* TlPaOBr4 (C2/m): r2SCAN+rVV10 Tl 6s electron count per atom (filled states) 2.0, occupied Tl 6s band center relative to the valence band maximum -3.07 eV, Tl 6p electron count per atom (filled states) 0.6, occupied Tl 6p band center relative to the valence band maximum -1.82 eV, Pa 6d electron count per atom (filled states) 1.8, occupied Pa 6d band center relative to the valence band maximum -2.89 eV
* CaCoNpO6 (P-31c): r2SCAN+U absolute value of the nuclear quadrupole coupling constant of oxygen 3.41 MHz, highest zero-field quadrupole resonance frequency of the O nuclei 0.907 MHz
* Bi1 Cs1 Pd2 (Pmmn): r2SCAN+rVV10 Cs 5p electron count per atom (filled states) 6.0, normalized first moment of the occupied Cs 5p projected density of states about E_F -9.58 eV, Pd 4d electron count per atom (filled states) 9.5, normalized first moment of the occupied Pd 4d projected density of states about E_F -2.57 eV, Bi 6s electron count per atom (filled states) 1.7, normalized first moment of the occupied Bi 6s projected density of states about E_F -11.37 eV
* Pt6AgIn8 (R-3): r2SCAN In 5p electron count per atom (filled states) 2.0, normalized first moment of the occupied In 5p projected density of states about E_F -3.81 eV
* C15H10AgN5O4 (P21): r2SCAN+rVV10 first-neighbor distance r(Ag–N) 2.16 Å
* Mg3 Pt2 Sc3 (P-62m): r2SCAN colour parameter L* 83, color coordinate a* 0.00, b* coordinate in CIELAB colour space 7, chroma C* 7
* Am1 Mo1 O6 Ra2 (Fmmm): HSE06 magnitude of the largest Am magnetic moment within atomic spheres 5.27 Bohr magnetons, magnitude of the largest Mo magnetic moment within atomic spheres 0.54 Bohr magnetons
* C4 Pt1 Sc3 (Immm): r2SCAN elastic stiffness constant C44 135 GPa, elastic stiffness constant C55 108 GPa, elastic stiffness constant C66 127 GPa
* Cr3 N1 Rh2 (P4₁32): r2SCAN elastic stiffness constant C11 271 GPa, elastic stiffness constant C12 124 GPa, elastic stiffness constant C44 91.8 GPa
* Mg2Au2In (P4/mbm): r2SCAN colour parameter L* 93, color coordinate a* -1, b* coordinate in CIELAB colour space 0.00, chroma C* 1
* C15H14N2OS (P-1): HSE06 calculated minimum direct band gap 3.67 eV, calculated band gap with SOC 3.60 eV
* C₁₂H₈CuN₆O₇ (C2/c): r2SCAN+rVV10 energy separation to the next valence band of the same spin 0.00 eV, energy separation between the spin-up and spin-down valence-band maxima 0.22 eV
* η-Mn3N2 (I4/mmm): r2SCAN mean Bader atomic volume of manganese 10.6 Å3, mean Bader atomic volume of nitrogen 10.6 Å3
* F8 K1 Re1 Tl2 (P2/m): HSE06 calculated E_gap 1.64 eV
* Mo1 O8 Sc2 Zr1 (Cmmm): r2SCAN m_e* (DOS) 3.0 mₑ, effective density of states at the conduction band edge at 300 K 1.3e+20 cm⁻³, energy separation between the two lowest conduction bands 0.34 eV, hole eff. mass 2.1 mₑ, m_dh* 2.1 mₑ, effective density of states in the valence band at 300 K 7.9e+19 cm⁻³
* Cu3 Sr2 (Cmcm): r2SCAN real permittivity ε′ at 633 nm -5.7, imaginary permittivity ε″ at 633 nm 11